Computed values

Hf2S6Ti (space group P-3m1, No. 164) | GGA-PBE (remark: doubtful: it includes the strain energy of another functional's geometry) | E_form: -1.53 eV atom⁻¹
ordered Nb0.5Ta0.5C (space group R3m, No. 160) | PET-OMAD-S (machine-learned potential) | elastic modulus C44: 55.56 GPa | isotropic Poisson ratio (VRH): 0.369 | polycrystalline longitudinal sound velocity: 5.825 km s⁻¹ | speed of sound (shear waves, polycrystal): 2.657 km s⁻¹ | Debye temperature (elastic): 371.7 K
GaO4PbY (space group I4mm, No. 107) | revPBE | calculated bandgap energy: 1.67 eV
BN4Sc2Y (space group I4/mmm, No. 139) | GGA-PBEsol | lowest q = 0 optical phonon frequency ν_opt (minus sign if imaginary): -509.1 1/cm